DFT (r2SCAN) gives NiAs-type lanthanum monoiodide an enthalpy of formation of -1.26 eV/atom.
DFT (r2SCAN) gives LaBiMoO<sub>6</sub> (space group Pcca, #54) an enthalpy of formation of -2.45 eV/atom.
r2SCAN+rVV10 gives Na2BaSbH (space group P4/mbm) an enthalpy of formation of -0.70 eV/atom.
DFT (PBE) predicts that CaZn (space group Pm-3m, #221) has an enthalpy of formation of -0.24 eV/atom.
DFT (r2SCAN) predicts that YCd<sub>2</sub> (space group P6/mmm, #191) has an enthalpy of formation of -0.39 eV/atom.
DFT (r2SCAN) gives ZrAsSe (space group P4/nmm, #129) an enthalpy of formation of -1.19 eV/atom.
DFT (r2SCAN) gives CaPaP<sub>2</sub> (space group Fd-3m, #227) an enthalpy of formation of -1.44 eV/atom.
DFT (r2SCAN) gives rubidium metatitanate (Rb<sub>2</sub>TiO<sub>3</sub>) (space group I4mm, #107) an enthalpy of formation of -2.44 eV/atom.
r2SCAN+rVV10 gives KYSe<sub>2</sub> (space group R-3m, #166) an enthalpy of formation of -2.06 eV/atom.
DFT (r2SCAN) predicts that NaZrSe<sub>2</sub> (space group R-3m, #166) has an enthalpy of formation of -1.54 eV/atom.
r2SCAN+D4 predicts that aluminum chloride oxide (AlOCl) (space group Pca2<sub>1</sub>, #29) has an enthalpy of formation of -2.65 eV/atom. When AlOCl (orthorhombic) is measured, the formation enthalpy is -793.3 kJ/mol (298 K).
DFT (r2SCAN) predicts that BaIn2O4 (space group Fd-3m) has an enthalpy of formation of -2.10 eV/atom.